Ni2PdO4 in Cmmm by r2SCAN+U -> ΔEf -0.95 eV per atom
Bi1 Cu3 F11 Fr2 in Cm by r2SCAN+U -> ΔEf -2.31 eV per atom
Au2 Ge1 Mo1 O6 in C2/m by r²SCAN -> ΔEf -1.29 eV per atom
B18 Bi4 S17 Se1 in P-3m1 by r2SCAN+rVV10 -> ΔEf -0.40 eV per atom